DFT results

| compound | system | functional | remark | Cl–Si bond distance in the adsorbate [Å] | Si–H bond distance in the adsorbate [Å] |
|---|---|---|---|---|---|
| SiH2Cl2 adsorbed on the CO-precovered Si-terminated CoSi2(111) surface (3.6 CO/nm²) | in-plane cell area 1.12 nm² | rev-vdW-DF2 | - | 2.06 | 1.48 |
| SiH2Cl2 adsorbed on Si-terminated MnP-type RhSi(011) (axes b < a < c) precovered with 17.7 F per nm² | 1.58 nm² cell | rev-vdW-DF2 | the surface itself rearranges; the layer rearranges into a lower form than its reference; an adsorbed state may be short-lived; the layer has a lower arrangement that the search missed; may include a further rebuilding of the surface | 2.06 | 1.48 |